Calculated properties

compound & symmetry & system & functional & remark & result \\
\hline
rhombohedral Cu$_3$AlTi & No. 160 & - & GAM & doubtful: it includes the strain energy of another functional's geometry & E$_{mix}$ (ref. TiCu$_4$ and TiAl$_4$, both I4/m) -43.06 meV atom⁻¹ \\
AgBrCl & - & neutral vacancy on the Ag sublattice in a sheet, 36-atom simulation cell & r2SCAN & - & density of states N(E) averaged over approximately E$_F$ ± 0.4 eV 0.694 states/eV per atom \\
rhombohedral VZrHfS$_6$ & No. 146 & sheet, 1 ML & LDA & - & WF 6.11 eV \\
tetragonal Rh$_4$IrNb$_5$ & No. 123 & - & PBEsol & - & density of states N(E) averaged over approximately E$_F$ ± 0.2 eV 0.814 states/eV per atom; Hill shear modulus 93.30 GPa; E$_{Hill}$ 249.0 GPa; elastic constant C$_{11}$ 403.9 GPa; elastic constant C$_{12}$ 143.8 GPa; elastic constant C$_{13}$ 187.7 GPa \\